Simulation summary

PBEsol run on GaAlS3(100) slab (C2/m), slab thickness = 7.6 Å finished: E_vac − E_CBM = 5.46 eV
PBE run on Cu(111) slab (Fm-3m), slab thickness = 10.3 Å finished: surface energy γ = 1.29 J/m²; vs observed: Cu (Fm-3m): mean surface energy = 1.7 J/m² (approximate, solid-vapour)
PBEsol run on CuCrS2 (R3m), Pb at the Cr position, substituted fraction x = 1/7 finished: total magnetic moment per cell = 17 μB, largest on-site spin moment = 2.752 μB
r²SCAN run on rock-salt MgO(001) slab, slab thickness = 8.4 Å finished: calculated smallest direct gap = 4.247 eV; vs observed: bulk MgO (Fm-3m): band gap = 7.8 eV (direct)